First-principles data

With r²SCAN on HSE06 geometries, we obtain for Sn on a lattice site paired with Pt on a lattice site (Sn$_{Si}$–Pt$_{Si}$) in diamond cubic elemental silicon (charge -1, spin 1/2, about C1 symmetry, nucleus: Si with 4 Si at 2.35 to 2.37 Å, 3.86 Å from the atom with the most spin) (remark: sensitive to the k-mesh; rough, as it's sensitive to the k-mesh; the isotropic part lacks core polarization) a ²⁹Si Fermi contact term of -27.3 MHz and an A$_{dip}$(²⁹Si) (A∥ = A$_{iso}$ + 2A_dip) of -2.89 MHz.

With DFT-HSE06, we obtain for B on the C site paired with B on the C site (B$_{C}$–B$_{C}$) in 3C-carborundum [F$\bar{4}$3m] (3C polytype, charge +1, spin 1/2, about Cs symmetry, nucleus: Si with 3 C at 1.88 to 1.89 Å and 1 B at 1.94 Å, 1.94 Å from the atom with the most spin, mean of 2 alike) (remark: probably depends on the cell's size; the isotropic part lacks core polarization) a ²⁹Si Fermi contact term of 9.68 MHz and an A$_{dip}$(²⁹Si) (A∥ = A$_{iso}$ + 2A_dip) of -0.34 MHz.